HfS2 in space group P-3m1 doped to 3.1×10²⁰ cm⁻³ with N on the S sublattice (1.04% of sites), bulk layered crystal, periodic array of neutral dopants, at the undoped r2SCAN+rVV10 lattice, no spin-orbit coupling / r2SCAN on r2SCAN+rVV10 geometries (remark: not checked against measurements) / Fermi level below the valence band edge (undoped host with as many holes in jellium): 0.061 eV
2H-MoS2 (P63/mmc) with a substitutional Nb_Mo density of 5.8×10²⁰ cm⁻³ (3.12% of the Mo sublattice), bulk layered crystal, periodic array of neutral dopants, at the undoped r2SCAN+rVV10 lattice, no spin-orbit coupling / r2SCAN on r2SCAN+rVV10 geometries (remark: not checked against measurements) / Fermi level below the valence band edge: 0.296 eV / Fermi level below the conduction band edge: 1.293 eV
AlAs (F-43m) with Zn on 3.12% of the Al sites (6.8×10²⁰ cm⁻³), periodic array of neutral dopants, at the undoped r2SCAN lattice, no spin-orbit coupling / TASK on r2SCAN geometries (remark: not checked against measurements) / Fermi level below the valence band edge: 0.130 eV / Fermi level below the conduction band edge: 2.527 eV
2H-MoTe2 (P63/mmc) with As on 1% of the Te sites (2.6×10²⁰ cm⁻³), bulk layered crystal, periodic array of neutral dopants, at the undoped r2SCAN+rVV10 lattice, no spin-orbit coupling / TASK on r2SCAN+rVV10 geometries (remark: not checked against measurements; the sampled k-points may miss some valleys) / Fermi level below the valence band edge (undoped host with as many holes in jellium): 0.090 eV
Si (Fd-3m) with In on 0.781% of the Si sites (3.9×10²⁰ cm⁻³), periodic array of neutral dopants, at the undoped r2SCAN lattice, no spin-orbit coupling / TASK on r2SCAN geometries (remark: not checked against measurements) / Fermi level below the valence band edge: 0.175 eV / Fermi level below the conduction band edge: 1.077 eV
P-4m2 InAlP2 doped with 1.4×10²¹ cm⁻³ Cd (12.5% of the Al sites), ordered alloy, periodic array of neutral dopants, at the undoped r2SCAN lattice, no spin-orbit coupling / TASK on r2SCAN geometries (remark: not checked against measurements) / Fermi level below the valence band edge (undoped host with as many holes in jellium): 0.303 eV
BP (F-43m) with 3.12% of the P atoms replaced by C (1.3×10²¹ cm⁻³), periodic array of neutral dopants, at the undoped r2SCAN lattice, no spin-orbit coupling / LAK on r2SCAN geometries (remark: not checked against measurements) / Fermi level below the valence band edge (undoped host with as many holes in rigid bands): 0.360 eV / density of states at the Fermi level (undoped host with as many holes in rigid bands): 5.9e+21 per eV per cm³
Be-doped GaP (F-43m, 3.9×10²⁰ cm⁻³, 1.56% of Ga sites substituted), periodic array of neutral dopants, at the undoped r2SCAN lattice, no spin-orbit coupling / TASK on r2SCAN geometries (remark: not checked against measurements) / Fermi level below the valence band edge (undoped host with as many holes in jellium): 0.145 eV